Calculated properties

Ga2SeS (R3m), Cd substituting for Ga (next to 1 Ga and 3 S), 25% Cd
functional: PBE+D3(BJ)
lattice constant a: 3.787 Å
lattice constant c: 22.86 Å
mean distance from the doped site to its 4 nearest neighbours: 2.508 Å
change in volume per atom: 3.245 %

cubic Be2C (beryllium carbide) (Fm-3m)
functional: DFT (r2SCAN)
lattice constant a: 4.328 Å
measured: a = 4.342 Å (fluorite type)

hexagonal ordered In0.5Ga0.5S (P63mc)
functional: PBE+D3(BJ)
lattice constant a: 3.727 Å
lattice constant c: 15.85 Å
density: 4.332 g/cm³
mean distance to the nearest neighbour: 2.445 Å
mean spacing of the layers: 7.923 Å

ferroelectric LiNbO3 (R3c)
functional: DFT (PBE)
lattice constant a: 5.186 Å
lattice constant c: 14.00 Å
density: 4.517 g/cm³
mean distance to the nearest neighbour: 1.924 Å
mean distance from Li to its 6 nearest neighbours: 2.173 Å
measured: a = 5.147, c = 13.862 Å (hexagonal), density 4.7 g/cm³ (single crystal, Li-deficient)